Calculated properties

Q: What does hybrid DFT (HSE06) give for the complex formed by a Ca atom occupying a Hf lattice site and a N atom occupying an O lattice site (CaHf–NO) in monoclinic HfO₂ (P2₁/c) (lowest formation energy configuration for each q) (remark: not checked against measurements)?
A: The defect relaxation volume for q = 0 is 6.4 Å^3.